crystal; symmetry; case; theory; thermoelectric power at 900 K and a carrier density of 1e+18 cm⁻³ [μV K⁻¹]; thermoelectric power at 900 K and a carrier density of 1e+19 cm⁻³ [μV K⁻¹]; thermoelectric power at 900 K and a carrier density of 1e+20 cm⁻³ [μV K⁻¹]; thermoelectric power at 900 K and a carrier density of 1e+21 cm⁻³ [μV K⁻¹]
ScAgGe; P-62m; holes; HSE06 + spin-orbit coupling; 7; 7; 14; 58